Computed values

When MnGaIrO6 (C2/c) is calculated with r2SCAN+U, the mean phonon frequency (Mn) is 245 cm-1, the mean phonon frequency (Ga) is 221 cm-1, the mean phonon frequency (Ir) is 204 cm-1 and the mean phonon frequency (O) is 467 cm-1.
We ran r2SCAN+U on CuNiInF<sub>6</sub> (P-31c, #163) and found that its mean phonon frequency (Cu) is 105 cm-1, its mean phonon frequency (Ni) is 227 cm-1, its mean phonon frequency (In) is 168 cm-1 and its mean phonon frequency (F) is 280 cm-1.
When Mg2ZnSb2 (P3m1) is calculated with r2SCAN, the mean phonon frequency is 135 cm-1, the Debye temperature of the mean phonon frequency is 260 K, the widest phonon gap is 24 cm-1, the zero point energy is 25.2 meV/atom and the isochoric specific heat at 298 K is 0.334 J/(g K).
When La<sub>3</sub>YO<sub>6</sub> (Ia-3, #206) is calculated with r2SCAN, the mean phonon frequency (La) is 145 cm-1, the mean phonon frequency (Y) is 176 cm-1 and the mean phonon frequency (O) is 344 cm-1.